Calculated properties

At the RPBE ΔSCF on r2SCAN+rVV10 geometries level, a C atom (in C6H18N3Sn; bonded to 3 H and N; one of 6 alike) of reacted Sn(NMe2)4 (split into C6H18N3Sn (on Ti) and C2H6N (on Ti)) on bare TiN (100) substrate (surface coverage 0.86 nm⁻²) (remark: not checked against measurements; other products may be lower; the hole is probably overscreened in this small cell) shows a core-level C 1s binding-energy shift (relative to C bonded to 3 H and N in gaseous Sn(NMe2)4, after adding the adsorbate-free surface's work function) of -2.13 eV.
According to PBEsol + Landauer transport, the (30$\bar{3}$5) twin interface in WC-type TaN (remark: the same calculation in r2SCAN missed its lab check on pure metals' clean boundaries; a lower structure may exist; sensitive to the cell, as the crystal has few channels) has a specific resistance of 78.7 fΩ m², a mean electron reflection probability of 74.5 % and a Landauer conductance per area of 0.009465 ×10¹⁵ S/m².
According to transition-state theory on rev-vdW-DF2//r2SCAN+rVV10, the reaction O-H* + HfI4 → O-HfI3* + HI at a full inhibitor layer of (dimethylamino)trimethylsilane (bound by SiMe3(NMe2) + H* → SiC3H9* + C2H7N; 2.5 per nm²), less one molecule per cell, on amorphous HfO2 with 6.7 OH per nm² (1.19 nm² cell, gas at 10 Pa) (remark: not checked against measurements; one patch of a glass that a learned potential made; the rate leaves out the wait in a deeper state, so may be far too fast; with estimated vibrations) has a Arrhenius activation energy of desorption of the gaseous product (250 °C) of 0.39 eV and a log10 of the rate constant of desorption of the gaseous product in s⁻¹ (250 °C) of 11.7.
At the r2SCAN+rVV10 level, polar orthorhombic (Pca21) Hf$_{0.5}$Zr$_{0.5}$O$_{2}$ with Sc on 6.25% of the cation sites and compensating vacancies on 1.56% of the O sites (uniform cation-plane-crossing switching path through Pbcm (oxygen crosses), (111) film, ε$_{biax}$ = +2%, one quasirandom Hf$_{15}$Zr$_{15}$Sc$_{2}$O$_{63}$ cell) shows a volume per cation site (at the transition state) of 33.76 Å³ and a computed band gap (at the transition state) of 3.88 eV.
According to LAK on r2SCAN geometries, an In atom (bonded to 6 O; 3.97 Å from the defect) at an O vacancy holding two H (charge 0; as two H on metals; the missing O was bonded to 2 In and 1 Ga; nearest metals Ga at 1.8 Å, In at 2.3 Å, In at 2.4 Å, Ga at 3.2 Å and Ga at 3.4 Å) in amorphous InGaZnO4 of low density (5.24 g/cm³) (remark: such values missed their lab check, which had only other elements; a learned potential made the glass) has a quadrupole coupling C_Q of ¹¹⁵In of 159 MHz.
At the ωB97M-V//PBE0-D3(BJ) level, the gas-phase reaction ZrH2 → ZrH + H (remark: not checked against measurements; a ground state's spin is unsure; spin-orbit coupling is treated only roughly) shows a bond dissociation enthalpy at 298 K of 301.6 kJ/mol, a Gibbs energy of reaction at 298 K and 1 bar of 274 kJ/mol, a Gibbs energy of reaction at 500 K and 1 bar of 254 kJ/mol and a Gibbs energy of reaction at 700 K and 1 bar of 233 kJ/mol.
At the rev-vdW-DF2 level, SiO on Ru(0001) shows a shortest bond from adsorbate O to surface Ru of 2.12 Å, a shortest bond from adsorbate Si to surface Ru of 2.38 Å and a O-Si bond length within the adsorbate of 1.63 Å.
At the HSE06+D3(BJ)//r2SCAN+rVV10 level, the Ir_2 cluster on α-cristobalite SiO$_{2}$(101) with 4.9 Si-CH$_{3}$ groups per nm² (not reacted with the substrate) (remark: the same calculation in r2SCAN+rVV10 missed its lab check; rests on an intact structure that is metastable against reacting with the surface; the flat form isn't level) shows an energy of the heaped or upright form less the flat-lying form of -0.31 eV.
At the r2SCAN on r2SCAN+rVV10 geometries level, a C atom (in C2H6Al; bonded to 2 H and Al, and to Si of the surface) of reacted AlMe3 (split into C2H6Al (on Ni and Si) and CH3 (on Si)) on bare NiSi(010), in the setting Pnma, whose b is the shortest axis (coverage 0.89 per nm²) (remark: the thin slab distorts; the surface is metastable, as it has a lower form; other products may be lower) shows a Bader charge of C (ground state) of -1.40 e, a Bader charge of C (with the core hole, counting its charge) of -1.71 e and an adsorbate's gain of Bader electrons with the core hole (which overstates the charge transfer) of 0.53.
At the RPBE//rev-vdW-DF2 level, *SiH$_{2}$OCH$_{3}$ → *CH$_{3}$O + *SiH$_{2}$ on the Si-terminated (10$\bar{1}$2) facet of NbSi$_{2}$ (remark: not checked against measurements; the surface itself rearranges) shows a reaction energy (each species adsorbed separately) of -0.36 eV.
According to binary-encounter-Bethe (BEB) theory on Hartree-Fock orbitals with an ωB97M-V threshold, gaseous 4-MeOC6H4NH2 (name: 4-methoxyaniline) (remark: not checked against measurements) has a total electron-impact ionization cross section at 8 eV of 0.148 Å², a total electron-impact ionization cross section at 10 eV of 0.776 Å², a total electron-impact ionization cross section at 12 eV of 1.60 Å², a total electron-impact ionization cross section at 15 eV of 3.10 Å², a total electron-impact ionization cross section at 20 eV of 6.56 Å² and a total electron-impact ionization cross section at 30 eV of 12.3 Å².
At the PBE0-D3(BJ)//ωB97X-D3(BJ) level, the product complex in the InF$_{2}$ + CH$_{3}$F abstraction channel of the gas-phase InF$_{3}$ + CH$_{3}$ reaction (calculated as a doublet) (remark: not checked against measurements) shows an enthalpy at 298 K relative to the separated reactants of -84.8 kJ/mol.
According to ωB97M-V/SMD//B3LYP-D4 with no outer waters, the aqueous conversion of [Ce(C3H3O4)(OH)(H2O)6]²⁺ (square antiprismatic, singlet, ligand bound by 1 carboxyl O, protonated at carboxyl O) to [Ce(C3H3O4)(OH)(H2O)5]²⁺ (pentagonal bipyramidal, singlet, ligand bound by 1 carboxyl O, protonated at carboxyl O) (balanced by liquid water; ligand, in any protonation state: malonate) (remark: not checked against measurements) has a standard Gibbs energy change at 25 °C of 13.0 kJ/mol.
According to PBEsol on r2SCAN geometries, an extra Ti atom in amorphous W2N (relaxed from the largest voids, mean over sites) (remark: not checked against measurements; a learned potential made the glass; the glass settled further at some sites) has a solution energy (against bulk Ti) of -1.95 eV.
According to r2SCAN+SOC, ScAu2In [Fm-3m] (r2SCAN structure) has a product ρλ of resistivity and mean free path (constant mean free path) of 11.6 ×10⁻¹⁶ Ω m².
At the PBE0-D3(BJ) level, gaseous Ir(hfac)(chd) (chd: 1,3-cyclohexadiene, hfac: hexafluoroacetylacetonato) shows a dipole moment of 2.72 D, a HOMO energy of -6.52 eV, a computed HOMO-LUMO gap of 3.91 eV, a zero-point energy of 508.4 kJ/mol, a standard entropy at 298 K of 581 J/(mol K) and a harmonic wavenumber of the strongest infrared band of 1238 cm-1.
At the LAK on r2SCAN geometries level, an O atom (bonded to 1 Ga and 3 Zn at 1.86 to 2.09 Å) in amorphous In-Ga-Zn oxide (In:Ga:Zn = 1:1:2) (defect-free, quenched sample 6) (remark: such values missed their lab check; a learned potential made the glass) shows a quadrupole coupling C_Q of ¹⁷O of -1.50 MHz.
At the DFT (LDA) level, zinc blende AlN with Mg on 8.33% of the cation sites and Zr on 8.33% of the cation sites (stress-free, one quasi-random Al40Mg4Zr4N48 cell) (remark: not checked against measurements) shows an energy relative to the wurtzite phase of 53.2 meV per formula unit.
At the r2SCAN-D4//ωB97X-D3(BJ) level, the gas-phase dissociative ionization e⁻ + SiH3(OiPr) → SiH2(OiPr)⁺ + H + 2 e⁻ (remark: not checked against measurements) shows a thermochemical threshold energy at 0 K of 10.63 eV.
According to DFT-PBEsol, the band of the O-H stretch of hydrogen-bonded OH bonded to two Al (7 modes per cell) on hydroxyl-covered (0001) face of alpha-Al$_{2}$O$_{3}$ with 15.3 bridged OH groups/nm² (in-plane cell area of 1.4 nm²) (remark: not checked against measurements; rough, from few k-points) has an infrared intensity (per cell, summed over both in-plane directions) of 4900 km/mol.
At the TASK level, interstitial H near the interface of amorphous SiO$_{2}$ on amorphous InGaZnO$_{4}$ (model 2) (distance to interface 2 = 4.0 Å, in a-SiO$_{2}$, CN(O) = 1 at q = +1, CN(Si) = 1 at q = -1) (remark: one site in one model; its depth differs with its charge; the same calculation in HSE06 missed its lab check) shows an effective correlation energy U (charge 0) of -2.84 eV.
According to r2SCAN+rVV10, the Ru/o-Hf$_{0.5}$Zr$_{0.5}$O$_{2}$/Ru stack in short circuit ((111)-oriented Pca2_1 film, (0001)-oriented metal) (6 cation planes thick, ordered alloy, hcp Ru strained to fit the film, abrupt single-domain model, polarization counted from cubic fluorite, with 1/2 O added and 1/2 H added for each outermost cation at its top interface, polarized toward the top interface) (remark: not checked against measurements; the film became distorted at an interface) has an out-of-plane electric field in the film (negative if it opposes the polarization) of 4.3 MV/cm.
According to DFT-PBEsol, tungsten substituted for molybdenum at the (112)[1$\bar{1}$0] symmetrical tilt grain boundary in C11b-structured MoSi$_{2}$ (area per solute atom of 0.82 nm²) (remark: not checked against measurements) has a segregation energy from a substitutional site in bulk MoSi2 (negative if bound) (most stable site) of -0.04 eV.
At the HSE06 on r2SCAN geometries level, an O atom (neighbours Ga at 1.87 Å (which has 3 O), Ga at 1.92 Å (4 O), In at 2.19 Å (5 O); 2.37 Å from the defect) at an O vacancy (charge +1; the missing O was bonded to 1 In and 3 Ga; nearest metals Ga at 1.9 Å, Ga at 2.2 Å, Ga at 2.3 Å, In at 2.5 Å and Ga at 3.4 Å) in amorphous In-Ga oxide (In:Ga = 1:5) (remark: not checked against measurements; a learned potential made the glass; this form is never the stable one in HSE06) shows an isotropic ¹⁷O hyperfine coupling of -83.0 MHz, a principal ¹⁷O hyperfine value (smallest in size) of -74.0 MHz, a principal ¹⁷O hyperfine value (middle in size) of -74.0 MHz and a principal ¹⁷O hyperfine value (largest in size) of -102 MHz.